| Compound | Space group | Functional | Result |
|---|---|---|---|
| Tl2HgO2 | P2_1/c, no. 14 | r2SCAN+rVV10 | minimum Hg–O interatomic distance 1.99 Å; minimum Tl–O interatomic distance 2.44 Å |
| V2Cr2Mn | Cmcm, no. 63 | r2SCAN | minimum V–Cr interatomic distance 2.54 Å; shortest Cr–Cr bond length 2.55 Å; minimum V–Mn interatomic distance 2.55 Å |
| MgRhB | P6_222, no. 180 | r2SCAN | shortest B–B bond length 1.80 Å; minimum Rh–B interatomic distance 2.20 Å; minimum Mg–B interatomic distance 2.46 Å |
| CmCuZnAs2 | P3m1, no. 156 | r2SCAN | minimum Cu–As interatomic distance 2.48 Å; minimum Zn–As interatomic distance 2.48 Å; nearest-neighbour distance d(Cm–As) 2.90 Å |
| RbLiTcBr6 | P-31c | r2SCAN+rVV10 | minimum Tc–Br interatomic distance 2.52 Å; minimum Li–Br interatomic distance 2.68 Å; minimum Rb–Br interatomic distance 3.37 Å |
| CeNi2Sb2 | P4/nmm, no. 129 | r2SCAN | minimum Ni–Sb interatomic distance 2.50 Å; minimum Ce–Ni interatomic distance 3.26 Å |
| Ba2Ag2TeSF2 | P4mm, no. 99 | r2SCAN | minimum Ba–F interatomic distance 2.63 Å; minimum Ag–S interatomic distance 2.72 Å; minimum Ag–Te interatomic distance 2.88 Å |
| AgScSbS4 | Imma | r2SCAN | minimum Ag–S interatomic distance 2.49 Å; minimum Sc–S interatomic distance 2.59 Å; minimum Sb–S interatomic distance 2.60 Å |
| FeRh4Si2 | R-3m, no. 166 | r2SCAN | minimum Rh–Si interatomic distance 2.40 Å; minimum Fe–Rh interatomic distance 2.49 Å |
| TaCo2Rh | P4/mmm, no. 123 | r2SCAN | shortest Co–Co bond length 2.62 Å; minimum Ta–Rh interatomic distance 2.62 Å |
| NbW6Mo | P4/mmm | r2SCAN | minimum W–Mo interatomic distance 2.75 Å; shortest W–W bond length 2.75 Å; minimum Nb–W interatomic distance 2.76 Å |
| C6H28As4N2O20Zn4 | P-1, no. 2 | r2SCAN+rVV10 | minimum H–O interatomic distance 0.99 Å; minimum N–H interatomic distance 1.06 Å; minimum H–C interatomic distance 1.09 Å; minimum As–O interatomic distance 1.67 Å; minimum Zn–O interatomic distance 2.03 Å |